Compound & Space group & Case & Functional & Remark & Surface energy [J/m²] \\
\hline
NaHF2 & Pnnm & (001) surface, 6.9 Å film & SCAN & doubtful: it includes the strain energy of another functional's geometry & 0.36 \\